Computed values

triclinic mercury cadmium molybdenum telluride Hg<sub>3</sub>Cd<sub>8</sub>MoTe<sub>12</sub> [P1]; r²SCAN+rVV10; E<sub>form</sub>: -0.29 eV per atom
monoclinic MgSO<sub>4</sub>·H<sub>2</sub>O [C2/c]; r²SCAN+rVV10; E<sub>form</sub>: -1.84 eV per atom [experimental value: formation enthalpy = -380.4 kcal/mol for MgSO4(H2O) (298 K)]
LiGdZn2Ge2 [P-3m1]; DFT-r2SCAN; G-modulus: 51 GPa; E-modulus: 124 GPa
tetragonal Mn-Fe compound Mn<sub>13</sub>Fe<sub>2</sub> [P-42<sub>1</sub>m]; DFT-r2SCAN; G-modulus: 64 GPa; E-modulus: 150 GPa
cubic BaSrZnWO<sub>6</sub> [F-43m], (100) surface, atoms: as cut; r²SCAN+rVV10; semilocal ionization energy: 3.07 eV; electron affinity at the semilocal level: -0.26 eV
triclinic iron rhodium antimonide FeRhSb<sub>4</sub> [P-1]; DFT-r2SCAN; E<sub>form</sub>: -0.21 eV per atom
monoclinic silver ruthenium telluride AgRuTe<sub>4</sub> [P2/m], (101) surface; DFT-r2SCAN; vacuum work function: 4.79 eV
perovskite GdNiO<sub>3</sub> [Pnma]; DFT-r2SCAN; ρ<sub>calc</sub>: 8.16 g/cm^3; E<sub>hull</sub> (compound itself excluded from the hull): -68 meV/atom; cohesive energy of the solid: 5.90 eV per atom
rhombohedral ordered Mg<sub>0.75</sub>Cd<sub>0.25</sub>S [R-3m]; r²SCAN+rVV10; G-modulus: 52 GPa; E-modulus: 129 GPa
orthorhombic sodium tungsten oxide Na<sub>2</sub>W<sub>2</sub>O<sub>7</sub> [Cmc2<sub>1</sub>]; DFT-r2SCAN; total magnetic moment per atom: 0.00 μB per atom
hexagonal NaBC [P6<sub>3</sub>/mmc]; the study of doping limits (r²SCAN, against HSE06's band edges); n-type Fermi-level limit below E<sub>C</sub>: 0.87 eV; p-type Fermi level limit above E<sub>v</sub>: -0.23 eV
tetragonal strontium lanthanum telluride SrLa<sub>2</sub>Te<sub>4</sub> [I-42d]; DFT-r2SCAN; energy cost of the most favourable interchange of two atoms of different species: 0.04 eV